First-principles data

Q: What does a mean-field microkinetic model on r²SCAN+rVV10//rev-vdW-DF2 (worse than guessing on published processes) give for [RhCl(PF₃)₂]2 + O₃ + H₂ thermal ALD of Rh on an Rh(111) substrate, reactants dosed in the order listed (doses: 10 Pa for 2 s then 100 Pa for 10 s then 100 Pa for 10 s, with 5 s purges) (remark: this model missed its lab check; the slab's lower magnetic state isn't used; self-limited growth; the cycles swing, perhaps falsely, and their mean is taken)?
A: The net per-cycle Rh growth at 100 °C is 1.4 atoms/nm².